Formula & Space group & Case & Functional & Remark & Result \\
\hline
2H-WSe2 & P63/mmc & Re on W's site next to a vacancy of W & HSE & shallow levels aren't counted & q$_{max}$ (most positive stable charge) 0 e; minimum stable charge -2 e \\
α-gallium(III) nitride & - & F$_\text{N}$-Ca$_\text{Ga}$ & HSE & shallow levels aren't counted & q$_{max}$ (most positive stable charge) 1 e; minimum stable charge -1 e \\
monoclinic ordered Hf$_{0.5}$Zr$_{0.5}$O$_2$ & Pc & O$_\text{i}$ center, alloy in an ordered configuration & HSE & the host may rearrange around O_i(+2); shallow levels aren't counted & q$_{max}$ (most positive stable charge) 2 e \\
2H-aluminium nitride & - & H$_\text{i}$-Ga$_\text{Al}$ & HSE & shallow levels aren't counted & q$_{max}$ (most positive stable charge) 1 e; minimum stable charge -1 e \\